First-principles data

compound & symmetry & functional & remark & Debye temperature (elastic) [K] \\
\hline
L12 Au$_{3}$Pt & Pm-3m & EAM (force field) & - & 96.18 \\
Cu$_{3}$Co$_{3}$Ta$_{2}$ & Cm & PBEsol & - & 388.5 \\
CuCaSrSb & I-4m2 & PBEsol & - & 244.2 \\
RuMoTi$_{2}$Sr$_{4}$O$_{12}$ & I4/mmm & HSE12s & - & 625.1 \\
PtNi2B & Cmcm & PBEsol & - & 351.5 \\
Al$_{3}$Fe$_{6}$ZrHf$_{2}$ & Immm & r²SCAN & doubtful & 327.2 \\
GaPt$_{2}$Ti$_{2}$Sb & I-42d & PBEsol & - & 304.4 \\
Ga$_{2}$In$_{3}$P$_{2}$As$_{3}$ & Cm & MACE-MPA-0 (machine-learned potential) & - & 266.7 \\